Simulation summary

crystal	symmetry	functional	result
tetragonal YSc2Ru	P4/mmm, No. 123	r2SCAN meta-GGA	Y 4d projected DOS at the Fermi level (states/eV per Y atom) 1.82; Sc 3d projected DOS at the Fermi level (states/eV per Sc atom) 0.61; Ru 4d projected DOS at the Fermi level (states/eV per Ru atom) 0.20
orthorhombic La2Pd3Zn5	Ibam, No. 72	r2SCAN meta-GGA	La 5d projected DOS at the Fermi level (states/eV per La atom) 0.86; La 4f projected DOS at the Fermi level (states/eV per La atom) 0.11; Pd 4d projected DOS at the Fermi level (states/eV per Pd atom) 0.13; Zn 3d projected DOS at the Fermi level (states/eV per Zn atom) 0.007
cubic MgAuGa	F-43m, No. 216	r2SCAN meta-GGA	Au 5d projected DOS at the Fermi level (states/eV per Au atom) 0.078; Ga 4s projected DOS at the Fermi level (states/eV per Ga atom) 0.073; Ga 4p projected DOS at the Fermi level (states/eV per Ga atom) 0.72
tetragonal Cu4Au3Al4	I4/mmm, No. 139	r2SCAN meta-GGA	Cu 3d projected DOS at the Fermi level (states/eV per Cu atom) 0.052; Au 5d projected DOS at the Fermi level (states/eV per Au atom) 0.053; Al 3p projected DOS at the Fermi level (states/eV per Al atom) 0.22